Simulation summary

Si dangling bond (backed by one Ge, one O and one Si) near the interface of HfO2/SiO2 on Si0.75Ge0.25(001) strained to Si, 0.6 Å into the Si0.75Ge0.25 from interface 1, the upper (001) face of Si0.75Ge0.25 against SiO2, total charge 0, reaction: Si-H + H2S → Si-SH + H2 by HISS + transition-state theory with a kT/h prefactor (remark: one path at one site in one model; the molecule starts bonded to another atom; an end point may not be fully relaxed; the reactants have a lower arrangement; not checked against measurements) -> order of magnitude, log10(k/s⁻¹), of the forward rate with zero-point vibrational energy correction at 125 °C -33.2, order of magnitude, log10(k/s⁻¹), of the forward rate with zero-point vibrational energy correction at 400 °C -14.1
hydroxylated α-Al2O3(1-102), with 4.1 terminal OH and 4.1 bridging OH per nm², surface area of 1.22 nm² per cell by r2SCAN+rVV10 -> E_VBM − E_vac for the upper half of the slab -6.55 eV, local LUMO energy in the slab's upper half (vacuum level as zero) -1.33 eV
gallium arsenide (#216), ordered alloy with cadmium at a site fraction x = 1/8 on the gallium sublattice, charge-neutral Ga7CdAs8 cell with F-43m symmetry, sheared on the (111) plane in the [11-2] direction, remaining stresses relaxed to zero by r2SCAN -> normal strain εn across the shear plane at γ = 42% -1.7 %, normal strain εn across the shear plane at γ = 45.5% -2.0 %
gaseous Cr(CO)4(N2), name: tetracarbonyl(dinitrogen)chromium by binary-encounter-Bethe (BEB) theory on G0W0 levels//ωB97X-D3(BJ) (remark: not checked against measurements) -> total ionisation cross section σ_ion for 50 eV electrons 17.0 Å², total ionisation cross section σ_ion for 70 eV electrons 19.0 Å², total ionisation cross section σ_ion for 100 eV electrons 19.5 Å², total ionisation cross section σ_ion for 200 eV electrons 16.8 Å², total ionisation cross section σ_ion for 500 eV electrons 10.6 Å², total ionisation cross section σ_ion for 1000 eV electrons 6.61 Å²
Si3H8* + F* → SiH3SiH2SiH2* + HF* on Mo3Si(110) (Si termination, precovered with 14.8 F per nm²), in-plane cell area 1.35 nm² by RPBE//rev-vdW-DF2 (remark: the layer has a lower arrangement that the search missed; the barrier may be too high, as the path starts above the reactants' lowest state; the surface itself rearranges; the layer rearranges into a higher form than its reference, and a lower one may exist; may include a further rebuilding of the surface; it binds differently on the clean surface) -> difference in gas-referenced transition-state energy between the covered and clean surfaces (covered − clean) 4.02 eV
OH⁻-driven scission of the Ge–O bond of Ge(GeH3)2(OH)–OGeH3, a cluster model of native germanium oxide, in aqueous solution, plus 3 explicit H2O, etchant conc. 1 M, proceeding associatively by ωB97M-V/C-PCM//B3LYP-D4 (remark: this method missed its lab check) -> activation free energy at 25 °C (largest rise from the reactants or any earlier minimum) 33.3 kJ/mol, log10(k_Eyring/s⁻¹) per bond at 25 °C with 1 mol/L etchant 7.0
SiH3CH3 adsorbed on Si-terminated IrSi(011) (axes b < a < c) precovered with 2.5 CH2CHCH2 per nm², in-plane cell area 1.57 nm² by optB88-vdW//rev-vdW-DF2 (remark: the same calculation in rev-vdW-DF2 missed its lab check on clean surfaces) -> E_ads (negative if bound) -0.40 eV
MoCl5* → MoCl4* + Cl* on Mo(321) precovered with 7.2 CH3/nm², in-plane cell area 1.11 nm² by rev-vdW-DF2 (remark: this method missed its lab check on clean surfaces' barriers; the layer rearranges into a higher form than its reference, and a lower one may exist; the search may have missed a lower arrangement of the layer) -> activation barrier relative to the adsorbed reactant 0.31 eV, ETS relative to the gas-phase reactant -2.53 eV